First-principles data

When a surface O atom (bonded to Si, and to Si of the adsorbate; level with the adsorbate-free surface's top heavy atom) beside the adsorbed product of the step O-Si(SiCl3)Cl2* + NH3 → O-Si(SiCl3)Cl(NH2)* + HCl (earlier: Si2Cl6 binds at O-H and loses Cl as HCl; SiCl3 = trichlorosilyl) on α-cristobalite SiO2(101) with 4.9 single silanols per nm² (coverage 0.61 per nm²) is calculated with PBEsol ΔSCF on r2SCAN+rVV10 geometries (remark: its lab check passed, but had no case like this; the product may have lower forms), the EB(O 1s) (adsorbate-free surface E_vac = 0, calibrated to one experimental line) is 538.07 eV and the binding energy offset of the oxygen 1s photoemission peak from the substrate's own peak is 0.13 eV. We ran HSE06 ΔSCF on r2SCAN+rVV10 geometries on a surface O atom (bonded to Hf, and to Hf of the adsorbate; level with the adsorbate-free surface's top heavy atom) beside the adsorbed product of the step O-HfCl3* + H2O → O-HfCl2(OH)* + HCl (earlier: HfCl4 binds at O-H and loses Cl as HCl) on amorphous HfO2 with 6.7 OH per nm² (coverage 0.84 per nm²) (remark: its lab check passed, but had no case like this; one small patch, and a learned potential made the glass; the product may have lower forms) and found that its EB(O 1s) (adsorbate-free surface E_vac = 0, calibrated to one experimental line) is 534.67 eV and its binding energy offset of the oxygen 1s photoemission peak from the substrate's own peak is 0.32 eV. We ran r2SCAN ΔSCF on r2SCAN+rVV10 geometries on a surface O atom (bonded to 3 Al, and to Si of the adsorbate; 0.1 Å below the adsorbate-free surface's top heavy atom; one of 2 alike) beside reacted trisilylamine (split into H8NSi3 (on Al and O) and H (on Al)) on bare (0001) surface of α-Al2O3 (adsorbed at an areal density of 0.73/nm²) (remark: its lab check passed, but had no case like this; other products may be lower) and found that its EB(O 1s) (adsorbate-free surface E_vac = 0, calibrated to one experimental line) is 536.38 eV, its binding energy offset of the oxygen 1s photoemission peak from the substrate's own peak is 1.04 eV, its initial-state contribution to the O 1s core-level shift relative to the substrate peak is 0.86 eV and its final-state component of the O 1s CLS (referenced to the substrate line) is 0.18 eV.